DFT results

With vdW-DF3-opt2, we obtain for a Li atom occupying a Fe lattice site in linzhiite (FeSi2) (1 in 8) an electronic DOS in a window of about ±0.4 eV centered on the Fermi energy of 0.375 states/eV per atom.
Calculations on corundum-type V2O3 (R-3c) with TM yield an electronic DOS in a window of about ±0.4 eV centered on the Fermi energy of 0.582 states/eV per atom, a spin polarisation in the vicinity of the Fermi level of 76.64 % and a highest spin moment of any atom of 1.859 μ_B. Experimentally, it has an ordered moment of 1.2 μB (for V).
With MACE-MPA-0 (machine-learned potential), we obtain for As4 Au2 La3 (C2/m) a bulk modulus K of 63 GPa.
Calculations on a neutral S antisite on the Mo site in Mo2 S8 Ta1 Ti1 (P-6m2) (36-atom cell) with rVV10 yield an electronic DOS in a window of about ±0.4 eV centered on the Fermi energy of 0.403 states/eV per atom.